DFT results

## MgAg<sub>5</sub>Sb [P4/mmm, No. 123]
r2SCAN results
Ag 4d electron count per atom (filled states): 9.9
DOS-weighted average of E − E<sub>F</sub> over occupied Ag 4d states: -5.00 eV
Sb 5s electron count per atom (filled states): 1.8
DOS-weighted average of E − E<sub>F</sub> over occupied Sb 5s states: -9.33 eV
Sb 5p electron count per atom (filled states): 3.8
DOS-weighted average of E − E<sub>F</sub> over occupied Sb 5p states: -2.97 eV

## Sc(SeO<sub>3</sub>)Br [Pnma, No. 62]
r2SCAN results
Sc 3d electron count per atom (filled states): 1.2
mean energy of the filled scandium 3d states measured from the valence band edge: -2.98 eV
Se 4p electron count per atom (filled states): 2.1
mean energy of the filled selenium 4p states measured from the valence band edge: -5.16 eV
Br 4p electron count per atom (filled states): 5.5
mean energy of the filled bromine 4p states measured from the valence band edge: -0.91 eV

## NaTlCeS<sub>3</sub> [P2<sub>1</sub>/m, No. 11]
r2SCAN+rVV10 results
Tl 6s electron count per atom (filled states): 1.8
mean energy of the filled thallium 6s states measured from the valence band edge: -3.77 eV
Tl 6p electron count per atom (filled states): 1.0
Ce 5d electron count per atom (filled states): 2.1
Ce 4f electron count per atom (filled states): 1.0
mean energy of the filled cerium 4f states measured from the valence band edge: -1.14 eV

## RbLaNb2O7 [Imma]
r2SCAN results
Nb 4d electron count per atom (filled states): 2.5
mean energy of the filled niobium 4d states measured from the valence band edge: -3.52 eV
O 2p electron count per atom (filled states): 4.8
mean energy of the filled oxygen 2p states measured from the valence band edge: -2.09 eV

## DyNiIn [P-62m]
r2SCAN results
Dy 5d electron count per atom (filled states): 2.2
DOS-weighted average of E − E<sub>F</sub> over occupied Dy 5d states: -2.13 eV
Ni 3d electron count per atom (filled states): 8.9
DOS-weighted average of E − E<sub>F</sub> over occupied Ni 3d states: -1.63 eV
In 5s electron count per atom (filled states): 1.1
DOS-weighted average of E − E<sub>F</sub> over occupied In 5s states: -5.91 eV

## SrRh<sub>6</sub>SbAs<sub>3</sub> [P-6m2, No. 187]
r2SCAN results
As 4s electron count per atom (filled states): 1.6
DOS-weighted average of E − E<sub>F</sub> over occupied As 4s states: -12.09 eV
As 4p electron count per atom (filled states): 3.5
DOS-weighted average of E − E<sub>F</sub> over occupied As 4p states: -4.55 eV

## C<sub>13</sub>H<sub>18</sub>N<sub>4</sub>O<sub>3</sub>S [P-1, No. 2]
r2SCAN+rVV10 results
N 2p electron count per atom (filled states): 3.3
mean energy of the filled nitrogen 2p states measured from the valence band edge: -6.41 eV
S 3p electron count per atom (filled states): 4.4
mean energy of the filled sulfur 3p states measured from the valence band edge: -2.10 eV

## ScZn<sub>17</sub>Al [R3m, No. 160]
r2SCAN results
Sc 3d electron count per atom (filled states): 2.4
DOS-weighted average of E − E<sub>F</sub> over occupied Sc 3d states: -1.58 eV
Zn 3d electron count per atom (filled states): 10
DOS-weighted average of E − E<sub>F</sub> over occupied Zn 3d states: -7.96 eV
Al 3p electron count per atom (filled states): 3.3
DOS-weighted average of E − E<sub>F</sub> over occupied Al 3p states: -3.56 eV

## TiV<sub>5</sub>Mo<sub>2</sub> [I4/mmm, No. 139]
r2SCAN results
Ti 3d electron count per atom (filled states): 2.9
DOS-weighted average of E − E<sub>F</sub> over occupied Ti 3d states: -1.53 eV
V 3d electron count per atom (filled states): 3.9
DOS-weighted average of E − E<sub>F</sub> over occupied V 3d states: -1.40 eV
Mo 4d electron count per atom (filled states): 5.4
DOS-weighted average of E − E<sub>F</sub> over occupied Mo 4d states: -2.11 eV

## MnV<sub>2</sub>O<sub>6</sub> [C2/m, No. 12]
r2SCAN+U results
Mn 3d electron count per atom (filled states): 5.1
mean energy of the filled manganese 3d states measured from the valence band edge: -2.52 eV
V 3d electron count per atom (filled states): 2.9
mean energy of the filled vanadium 3d states measured from the valence band edge: -4.41 eV
O 2p electron count per atom (filled states): 4.8
mean energy of the filled oxygen 2p states measured from the valence band edge: -3.58 eV

## Ca2RhGa3 [R-3m]
r2SCAN results
Rh 4d electron count per atom (filled states): 8.5
DOS-weighted average of E − E<sub>F</sub> over occupied Rh 4d states: -2.26 eV
Ga 4s electron count per atom (filled states): 1.2
DOS-weighted average of E − E<sub>F</sub> over occupied Ga 4s states: -6.49 eV
Ga 4p electron count per atom (filled states): 2.6
DOS-weighted average of E − E<sub>F</sub> over occupied Ga 4p states: -2.82 eV

## Ba<sub>3</sub>PTe [P2<sub>1</sub>/m, No. 11]
r2SCAN+rVV10 results
Te 5p electron count per atom (filled states): 5.4
DOS-weighted average of E − E<sub>F</sub> over occupied Te 5p states: -2.93 eV

## Mg5Pt4In [P4/mmm]
r2SCAN results
Pt 5d electron count per atom (filled states): 9.4
DOS-weighted average of E − E<sub>F</sub> over occupied Pt 5d states: -3.45 eV
In 5s electron count per atom (filled states): 1.3
DOS-weighted average of E − E<sub>F</sub> over occupied In 5s states: -5.54 eV
In 5p electron count per atom (filled states): 2.7
DOS-weighted average of E − E<sub>F</sub> over occupied In 5p states: -3.08 eV

## MgF<sub>2</sub> [Pa-3, No. 205]
r2SCAN results
F 2p electron count per atom (filled states): 5.8
mean energy of the filled fluorine 2p states measured from the valence band edge: -1.64 eV

## FeAsO [P2<sub>1</sub>/c, No. 14]
r2SCAN results
Fe 3d electron count per atom (filled states): 6.4
DOS-weighted average of E − E<sub>F</sub> over occupied Fe 3d states: -2.99 eV
As 4s electron count per atom (filled states): 1.6
DOS-weighted average of E − E<sub>F</sub> over occupied As 4s states: -10.97 eV
As 4p electron count per atom (filled states): 3.0
DOS-weighted average of E − E<sub>F</sub> over occupied As 4p states: -4.01 eV

## Ba<sub>8</sub>PtGa<sub>2</sub> [C2/m, No. 12]
r2SCAN+rVV10 results
Ga 4p electron count per atom (filled states): 3.2
DOS-weighted average of E − E<sub>F</sub> over occupied Ga 4p states: -0.88 eV

## YNi<sub>4</sub>In<sub>8</sub> [I4/mmm, No. 139]
r2SCAN results
Y 4d electron count per atom (filled states): 2.3
DOS-weighted average of E − E<sub>F</sub> over occupied Y 4d states: -2.39 eV
Ni 3d electron count per atom (filled states): 9.0
DOS-weighted average of E − E<sub>F</sub> over occupied Ni 3d states: -1.71 eV
In 5s electron count per atom (filled states): 1.0
DOS-weighted average of E − E<sub>F</sub> over occupied In 5s states: -6.35 eV

## Cs2Ce(BO3)2 [R-3m]
r2SCAN results
B 2p electron count per atom (filled states): 1.0
mean energy of the filled boron 2p states measured from the valence band edge: -4.04 eV
O 2p electron count per atom (filled states): 4.9
mean energy of the filled oxygen 2p states measured from the valence band edge: -2.49 eV

## D022 CrNi<sub>3</sub>
r2SCAN results
Cr 3d electron count per atom (filled states): 5.1
DOS-weighted average of E − E<sub>F</sub> over occupied Cr 3d states: -2.34 eV
Ni 3d electron count per atom (filled states): 8.8
DOS-weighted average of E − E<sub>F</sub> over occupied Ni 3d states: -2.11 eV

## AuCH<sub>5</sub>SBr<sub>3</sub> [P1, No. 1]
r2SCAN+rVV10 results
Au 5d electron count per atom (filled states): 9.4
DOS-weighted average of E − E<sub>F</sub> over occupied Au 5d states: -3.73 eV
C 2p electron count per atom (filled states): 3.3
DOS-weighted average of E − E<sub>F</sub> over occupied C 2p states: -6.09 eV
H 1s electron count per atom (filled states): 0.6
DOS-weighted average of E − E<sub>F</sub> over occupied H 1s states: -6.34 eV

## Nb<sub>12</sub>MoSn<sub>3</sub> [Pmmm, No. 47]
r2SCAN results
Sn 5p electron count per atom (filled states): 2.8
DOS-weighted average of E − E<sub>F</sub> over occupied Sn 5p states: -3.26 eV

## Sc<sub>6</sub>ZrSn [P4/mmm, No. 123]
r2SCAN results
Sc 3d electron count per atom (filled states): 1.8
DOS-weighted average of E − E<sub>F</sub> over occupied Sc 3d states: -1.00 eV
Zr 4d electron count per atom (filled states): 3.3
DOS-weighted average of E − E<sub>F</sub> over occupied Zr 4d states: -0.86 eV
Sn 5s electron count per atom (filled states): 1.5
DOS-weighted average of E − E<sub>F</sub> over occupied Sn 5s states: -7.75 eV

## Ra<sub>2</sub>ZnReO<sub>6</sub> [Fm-3m, No. 225]
r2SCAN results
Zn 3d electron count per atom (filled states): 9.9
DOS-weighted average of E − E<sub>F</sub> over occupied Zn 3d states: -7.14 eV
Re 5d electron count per atom (filled states): 4.1
DOS-weighted average of E − E<sub>F</sub> over occupied Re 5d states: -6.09 eV
O 2p electron count per atom (filled states): 5.1
DOS-weighted average of E − E<sub>F</sub> over occupied O 2p states: -4.48 eV

## TlCu<sub>3</sub>Te<sub>3</sub> [R-3, No. 148]
r2SCAN+rVV10 results
Tl 6s electron count per atom (filled states): 1.8
DOS-weighted average of E − E<sub>F</sub> over occupied Tl 6s states: -5.35 eV
Tl 6p electron count per atom (filled states): 1.2
Cu 3d electron count per atom (filled states): 9.7
DOS-weighted average of E − E<sub>F</sub> over occupied Cu 3d states: -2.77 eV
Te 5s electron count per atom (filled states): 1.8

## K<sub>2</sub>Li(SCN)<sub>3</sub> [Pna2<sub>1</sub>, No. 33]
r2SCAN results
K 3p electron count per atom (filled states): 6.0
mean energy of the filled potassium 3p states measured from the valence band edge: -12.23 eV
C 2p electron count per atom (filled states): 2.1
mean energy of the filled carbon 2p states measured from the valence band edge: -3.83 eV
N 2p electron count per atom (filled states): 3.8
mean energy of the filled nitrogen 2p states measured from the valence band edge: -3.08 eV

## C<sub>5</sub>H<sub>6</sub>F<sub>6</sub>O<sub>2</sub> [P1, No. 1]
r2SCAN+rVV10 results
C 2p electron count per atom (filled states): 2.2
mean energy of the filled carbon 2p states measured from the valence band edge: -5.78 eV
H 1s electron count per atom (filled states): 0.6
mean energy of the filled hydrogen 1s states measured from the valence band edge: -5.25 eV
O 2p electron count per atom (filled states): 4.8
mean energy of the filled oxygen 2p states measured from the valence band edge: -3.13 eV

## In15Bi4Sb [P4/mmm]
r2SCAN+rVV10 results
In 5s electron count per atom (filled states): 1.4
DOS-weighted average of E − E<sub>F</sub> over occupied In 5s states: -4.37 eV
In 5p electron count per atom (filled states): 1.6
Bi 6s electron count per atom (filled states): 1.8
DOS-weighted average of E − E<sub>F</sub> over occupied Bi 6s states: -10.60 eV
Bi 6p electron count per atom (filled states): 3.0

## C21H16ClNO [P-1]
r2SCAN+rVV10 results
N 2p electron count per atom (filled states): 3.7
mean energy of the filled nitrogen 2p states measured from the valence band edge: -6.24 eV
Cl 3p electron count per atom (filled states): 5.1
mean energy of the filled chlorine 3p states measured from the valence band edge: -3.56 eV

## SrHg4F12 [Im-3]
r2SCAN results
Hg 5d electron count per atom (filled states): 9.7
DOS-weighted average of E − E<sub>F</sub> over occupied Hg 5d states: -4.63 eV
F 2p electron count per atom (filled states): 5.7
DOS-weighted average of E − E<sub>F</sub> over occupied F 2p states: -2.74 eV

## C<sub>10</sub>H<sub>17</sub>BN<sub>4</sub>O<sub>5</sub> [P2<sub>1</sub>, No. 4]
r2SCAN+rVV10 results
C 2p electron count per atom (filled states): 2.5
mean energy of the filled carbon 2p states measured from the valence band edge: -5.05 eV
H 1s electron count per atom (filled states): 0.6
mean energy of the filled hydrogen 1s states measured from the valence band edge: -5.11 eV
B 2p electron count per atom (filled states): 2.4
mean energy of the filled boron 2p states measured from the valence band edge: -2.97 eV

## C<sub>5</sub>H<sub>11</sub>CuN<sub>3</sub>O<sub>3</sub> [P-1, No. 2]
r2SCAN+rVV10 results
Cu 3d electron count per atom (filled states): 9.3
mean energy of the filled copper 3d states measured from the valence band edge: -2.05 eV
C 2p electron count per atom (filled states): 2.4
mean energy of the filled carbon 2p states measured from the valence band edge: -6.46 eV
O 2p electron count per atom (filled states): 4.4
mean energy of the filled oxygen 2p states measured from the valence band edge: -4.77 eV

## MnGa [I4/mmm, No. 139]
r2SCAN results
Mn 3d electron count per atom (filled states): 5.6
DOS-weighted average of E − E<sub>F</sub> over occupied Mn 3d states: -3.11 eV
Ga 4s electron count per atom (filled states): 1.2
DOS-weighted average of E − E<sub>F</sub> over occupied Ga 4s states: -6.33 eV
Ga 4p electron count per atom (filled states): 2.3
DOS-weighted average of E − E<sub>F</sub> over occupied Ga 4p states: -3.36 eV